DFT results

Calculations on NbH* → Nb* + H* on Si-terminated NbSi₂(101̄2) with harmonic transition-state theory on RPBE//rev-vdW-DF2 (remark: the surface itself rearranges) yield a log10(k1/s⁻¹), forward step, T = 200 °C of 10.3, a log10(k1/s⁻¹), forward step, T = 300 °C of 10.8, a log10(k1/s⁻¹), forward step, T = 400 °C of 11.1 and a log10 of the reverse rate coefficient in s⁻¹ per surface site at 300 °C, for unit coverages of the reacting species of 9.4.

With GGA-PBEsol, we obtain for platinum digermanide (Pnnm) (relaxed using the r2SCAN functional, c the shortest axis and b the longest) an average Fermi velocity of 6.51 ×10⁵ m/s.